compound & functional & remark & shortest bond from adsorbate Si to surface Co [Å] & shortest bond from adsorbate Si to surface Si [Å] & shortest bond from adsorbate I to surface Si [Å] & shortest bond from adsorbate C to surface Co [Å] & shortest bond from adsorbate C to surface Si [Å] & longest C-C bond length within the adsorbate [Å] \\
\hline
cyclo[C(CH$_2$CH$_3$)(SiI$_2$)CHCHCHCH]* on Si-terminated CoSi$_2$(111) & rev-vdW-DF2 & some starts fell apart, so it may be short-lived & 2.24 & 2.83 & 2.87 & 2.15 & 1.93 & 1.55 \\